Calculated properties

LaPdGa4 (space group Cmcm) was studied in PET-OMat-S (machine-learned potential) (remark: without LO-TO splitting), where its top zone-centre optical mode equals 226 1/cm.
The (100) surface of Pt2CuAl (space group I4/mmm) (6.0 Å film) was studied in PBEsol, where its vacuum work function equals 5.04 eV.
Tellurium on the copper site (TeCu) in La2CuO4 (lanthanum cuprate) (space group Cmce) (substituted fraction x = 1/4) was studied in r2SCAN+SOC (remark: doubtful: it includes the strain energy of another functional's geometry), where its ΔE_sub equals 3.06 eV.
Within r2SCAN+SOC, Sn4AuPd2(10-11) surface (space group R-3m) (7.5 Å thick) is found to have an electronic density of states near the Fermi level (within about 0.2 eV) of 0.354 states/eV per atom.
A (101) surface slab of ZnPtTi4 (roughly 9 angstroms thick) was studied in HSE03, where its electronic density of states near the Fermi level (within about 0.2 eV) equals 0.776 states/eV per atom.
The (110) surface of Pt3Sn4 (space group C2/m) (8.0 Å film) was studied in LDA, where its vacuum work function equals 4.75 eV.
In2Ti(100) surface (space group Cmmm) (8.5 Å thick) was studied in r2SCAN+SOC, where its vacuum work function equals 4.33 eV.
Within LDA, the (11-20) surface of MgSc4AgZn2 (space group R-3m) (4.8 Å film) is found to have a vacuum work function of 3.21 eV.
A neutral molybdenum monovacancy (VMo) in MoNb2CN2 (space group P3m1) (24-atom host supercell, chemical potentials taken from the elemental phases) was studied in r2SCAN, where its energy of formation equals 5.35 eV.
BiInSc4O (space group P2_1/m) was studied in r2SCAN, where its electronic density of states near the Fermi level (within about 0.4 eV) equals 0.774 states/eV per atom.
Cobalt on the platinum site (CoPt) (site 3 of 5) in Pd3Pt12Ru (space group P4/mmm) (substituted fraction x = 1/24) was studied in r2SCAN, where its electronic density of states near the Fermi level (within about 0.4 eV) equals 1.326 states/eV per atom, its spin polarization ratio near the Fermi energy equals -3.03 % and its max. atomic spin moment ms equals 2.368 μB.
Within PBEsol, Sn2Pd6Si(10-10) surface (space group P-62m) (18.0 Å thick) is found to have a γ_surf of 1.42 J/m2.
Within PET-MAD-S 1.6 (machine-learned potential), AlRu3Sc2 (space group Cmmm) (remark: without LO-TO splitting) is found to have a top zone-centre optical mode of 310 1/cm.
Na2Nb2Se3S (space group P3m1) was studied in HSE06, where its calculated widest gap in the density of states around EF equals 0.990 eV and its calculated ε(lowest unoccupied) − ε(highest occupied) equals 0.990 eV.
CdCuCsSe2 (space group Cmme) was studied in vdW-DF2, where its average volume per atom equals 33.5 Å^3/atom.
Nb3VMo2Si2 (space group Pmm2) was studied in optB88-vdW (remark: doubtful: it includes the strain energy of another functional's geometry), where its ΔH_mix relative to V2MoSi (P42/mmc) and Nb2MoSi (P42/mmc) equals 13.25 meV per atom.
Cu2MgCaP2(11-20) surface (space group P-3m1) (7.9 Å thick) was studied in HSE06, where its calculated bandgap equals 0.90 eV.
Within PBEsol, Rb2PdI6 (rubidium hexaiodopalladate) (space group I4/m) (remark: doubtful: it relaxed to a cell whose proportions differ from the given one's by over 8%) is found to have an E_form of -0.99 eV/atom.
Ag2PdCoF6 (space group P-1) was studied in PBEsol, where its average volume per atom equals 12.9 Å^3/atom.
SnGe2(110) surface (space group Imma) (hydrogen-terminated film, 11.9 Å thick) was studied in HSE06, where its ionisation energy equals 4.81 eV.
Within r2SCAN, ordered MgAl1.5Ga0.5O4 (space group R-3m) is found to have a calculated bandgap of 5.32 eV.
Within r2SCAN, platinum on the copper site (PtCu) in GaCu2Ti (space group Fm-3m) (substituted fraction x = 1/16) is found to have a unit cell dimension a of 5.984 angstrom, a ⟨d⟩ from the doped site to its 8 NNs of 2.648 angstrom and a relative change in volume per atom of 1.056 %.
Within HSE06, Ni3Co (space group Imm2) (remark: doubtful: it includes the strain energy of another functional's geometry) is found to have an E_form of 0.00 eV/atom.
Within HSE06, W5V2(001) surface (space group C2/m) (13.7 Å thick) is found to have a vacuum work function of 3.89 eV.